hydroxylated α-cristobalite SiO₂(101) (single silanols, 4.9 OH/nm²), band of the O-H stretch of hydrogen-bonded OH bonded to Si (the higher in wavenumber of 2 such; one mode per cell) at the reacting site after the step O-Hf(C5H5)(NMe2)2* → O-HfH(C5H5)(NMe2)* + MeN=CH2 (earlier: HfCp(NMe2)3 binds at O-H and loses NMe2 as HNMe2), 1.6 nm² cell | r²SCAN+rVV10 (remark: not checked against measurements; the product may have lower forms) | surface-normal component of the infrared intensity per cell 230 km/mol